Calculated properties

Within HSE06, Be on In's site next to Be on In's site in zinc-blende InP (space group F-43m) (remark: the host may rearrange around Be_In–Be_In(0); shallow levels aren't counted) is found to have a highest stable charge of 0 e.
the Sb4Te3 (10-17) surface (space group R-3m, No. 166) (SbTe termination above Sb2Te) was studied in r²SCAN+rVV10, where its outer atoms move out from slab middle (Sb) equals -0.48 Å and its outer atoms move out from slab middle (Te) equals 0.09 Å.